Computed values

| compound | case | theory | remark | lg of the reactive collision probability at the surface at 400 °C |
|---|---|---|---|---|
| bare TiN(100) slab | reaction [C4H9O3P]H* + MoF6 → [C4H9O3P]MoF5* + HF at a full inhibitor layer of butylphosphonic acid (bound by BuPO3H2 → PC4H10O3* + ½ H2; 5.6 per nm²), less one molecule per cell,, 1.78 nm² cell, gas at 10 Pa | transition-state theory on rev-vdW-DF2//r²SCAN+rVV10 | not checked against measurements; from a constrained structure, not a true saddle; the top may be a constrained point on the way into the layer; with estimated vibrations | 0.0 |